Computed values

When ordered W0.5Mo0.5SeS (P3m1) is calculated with r²SCAN+rVV10, the closest Mo–S contact distance is 2.42 Å, the closest W–S contact distance is 2.42 Å, the closest Mo–Se contact distance is 2.51 Å and the closest W–Se contact distance is 2.52 Å.